Calculated properties

r²SCAN+rVV10 run on NaZnInCl4 (space group Pnma) finished: ρ = 3.17 g/cm^3, decomposition energy (negative if stable) = 37 meV per atom, cohesive energy (E_coh) = 3.01 eV atom⁻¹
r²SCAN+rVV10 run on NaSn2Sb2 (space group R-3m) finished: ρ = 5.52 g/cm^3, decomposition energy (negative if stable) = -6 meV per atom, cohesive energy (E_coh) = 2.93 eV atom⁻¹, DOS(E_F) = 0.42 per eV per atom
r²SCAN+rVV10 run on SrCaAs2 (space group P-62m) finished: ρ = 4.07 g/cm^3, decomposition energy (negative if stable) = 0 meV per atom, cohesive energy (E_coh) = 3.86 eV atom⁻¹
r2SCAN run on SrAl2S4 (space group I422) finished: ρ = 2.71 g/cm^3, decomposition energy (negative if stable) = 27 meV per atom, cohesive energy (E_coh) = 4.65 eV atom⁻¹
r2SCAN run on Ru1 Th2 Zn1 (space group No. 38) finished: ρ = 11.00 g/cm^3, cohesive energy (E_coh) = 5.29 eV atom⁻¹, DOS(E_F) = 0.741 per eV per atom
r²SCAN+D4 run on Bi1 F1 O3 Te1 (space group No. 4) finished: ρ = 7.32 g/cm^3, decomposition energy (negative if stable) = 8 meV per atom
r2SCAN run on Li4 Mn1 P6 Rh6 (space group No. 229) finished: ρ = 6.32 g/cm^3, decomposition energy (negative if stable) = 109 meV per atom, cohesive energy (E_coh) = 4.42 eV atom⁻¹, DOS(E_F) = 0.21 per eV per atom
r²SCAN+rVV10 run on Cl3 Y1 (space group No. 12) finished: ρ = 2.71 g/cm^3, cohesive energy (E_coh) = 4.75 eV atom⁻¹; vs measured: density 2.67 g/cm³, cohesive energy 4.64 eV per atom (heats of formation)
r²SCAN+rVV10 run on SrGeI4 (space group P21/m) finished: ρ = 4.60 g/cm^3, decomposition energy (negative if stable) = 22 meV per atom, cohesive energy (E_coh) = 3.07 eV atom⁻¹
r2SCAN run on Tm1 Zn2 (space group No. 74) finished: ρ = 8.82 g/cm^3, decomposition energy (negative if stable) = -47 meV per atom, DOS(E_F) = 0.46 per eV per atom
r2SCAN run on Ca1 Cd3 Cu2 (space group No. 191) finished: ρ = 6.89 g/cm^3, decomposition energy (negative if stable) = 91 meV per atom, cohesive energy (E_coh) = 2.30 eV atom⁻¹, DOS(E_F) = 0.41 per eV per atom
r²SCAN+rVV10 run on Li2 O13 Si6 (space group No. 37) finished: ρ = 2.47 g/cm^3, decomposition energy (negative if stable) = 17 meV per atom, cohesive energy (E_coh) = 6.25 eV atom⁻¹
r²SCAN+D4 run on VNICl3 (space group P-1) finished: ρ = 3.14 g/cm^3, decomposition energy (negative if stable) = 280 meV per atom
r2SCAN run on srilankite ZrTi2O6 finished: ρ = 4.95 g/cm^3, decomposition energy (negative if stable) = 0 meV per atom, cohesive energy (E_coh) = 7.03 eV atom⁻¹; vs measured: density 4.77 g/cm³ (srilankite)
r²SCAN+rVV10 run on KTi2As2H (space group P4/mmm) finished: ρ = 4.04 g/cm^3, cohesive energy (E_coh) = 3.96 eV atom⁻¹, DOS(E_F) = 0.524 per eV per atom
r²SCAN+rVV10 run on CuAu-type LiBi finished: ρ = 7.63 g/cm^3, decomposition energy (negative if stable) = 11 meV per atom, cohesive energy (E_coh) = 2.49 eV atom⁻¹, DOS(E_F) = 0.31 per eV per atom; vs measured: density 7.43 g/cm³ (tetragonal, X-ray)
r2SCAN run on Ge1 S3 Y4 (space group No. 166) finished: ρ = 4.86 g/cm^3, decomposition energy (negative if stable) = 61 meV per atom, cohesive energy (E_coh) = 5.63 eV atom⁻¹, DOS(E_F) = 0.26 per eV per atom
r²SCAN+D4 run on As1 Ge2 P3 Zn2 (space group No. 42) finished: ρ = 4.55 g/cm^3, decomposition energy (negative if stable) = 31 meV per atom
r²SCAN+rVV10 run on Ba1 Ga2 Ge1 S6 (space group No. 1) finished: ρ = 3.90 g/cm^3, decomposition energy (negative if stable) = -20 meV per atom, cohesive energy (E_coh) = 4.21 eV atom⁻¹; vs measured: Ba1 Ga2 Ge1 S6 (trigonal, R3): density 3.902 g/cm³ (calculated from lattice parameters, X-ray)
r²SCAN+U+rVV10 run on Ag1 Cl6 Mn1 Rb2 (space group No. 225) finished: ρ = 3.58 g/cm^3, decomposition energy (negative if stable) = -4 meV per atom, DOS(E_F) = 0.12 per eV per atom
optB86b-vdW run on AuSiAs (space group Cc) finished: ρ = 8.08 g/cm^3, decomposition energy (negative if stable) = -73 meV per atom
PBE run on costibite CoSbS finished: ρ = 6.83 g/cm^3, decomposition energy (negative if stable) = 12 meV per atom, cohesive energy (E_coh) = 3.94 eV atom⁻¹, DOS(E_F) = 0.15 per eV per atom; vs measured: density 6.87 g/cm³ (marcasite type, 298 K, ordered, mineral costibite, X-ray density)
r2SCAN run on Al3 Ca4 Ga3 O13 (space group No. 218) finished: ρ = 3.11 g/cm^3, decomposition energy (negative if stable) = 54 meV per atom, cohesive energy (E_coh) = 5.68 eV atom⁻¹
r2SCAN run on Al1 F6 Lu1 (space group No. 149) finished: ρ = 5.23 g/cm^3, decomposition energy (negative if stable) = 47 meV per atom, cohesive energy (E_coh) = 5.73 eV atom⁻¹
r²SCAN+rVV10 run on In2 Na16 S7 (space group No. 123) finished: ρ = 2.35 g/cm^3, decomposition energy (negative if stable) = 34 meV per atom, cohesive energy (E_coh) = 2.87 eV atom⁻¹, DOS(E_F) = 0.07 per eV per atom
r²SCAN+rVV10 run on Mn1 S2 (space group No. 58) finished: ρ = 3.56 g/cm^3, decomposition energy (negative if stable) = 91 meV per atom, cohesive energy (E_coh) = 3.91 eV atom⁻¹; vs measured: Mn1 S2 (hauerite, Pa-3): density 3.5 g/cm³ (specific gravity of mineral)
r²SCAN+rVV10 run on Cl6 Cs2 Ge1 Mg1 (space group No. 225) finished: ρ = 3.49 g/cm^3, decomposition energy (negative if stable) = 29 meV per atom, cohesive energy (E_coh) = 3.48 eV atom⁻¹
r2SCAN run on Ge1 Lu1 Na1 (space group No. 216) finished: ρ = 5.82 g/cm^3, decomposition energy (negative if stable) = 187 meV per atom, cohesive energy (E_coh) = 3.49 eV atom⁻¹
r2SCAN run on As2 B1 Hf3 Mo3 (space group No. 189) finished: ρ = 11.43 g/cm^3, cohesive energy (E_coh) = 6.01 eV atom⁻¹, DOS(E_F) = 0.57 per eV per atom
r²SCAN+rVV10 run on gamma-InSe finished: ρ = 5.47 g/cm^3, decomposition energy (negative if stable) = -42 meV per atom, cohesive energy (E_coh) = 3.33 eV atom⁻¹; vs measured: density 5.59 g/cm³ (rhombohedral)
PBE run on Rh1 Ti1 Zn1 (space group No. 123) finished: ρ = 8.10 g/cm^3, decomposition energy (negative if stable) = 4 meV per atom, cohesive energy (E_coh) = 4.62 eV atom⁻¹, DOS(E_F) = 0.43 per eV per atom
r²SCAN+rVV10 run on Br1 Cl2 Cs1 Sn1 (space group No. 14) finished: ρ = 3.86 g/cm^3, decomposition energy (negative if stable) = 2 meV per atom, cohesive energy (E_coh) = 3.27 eV atom⁻¹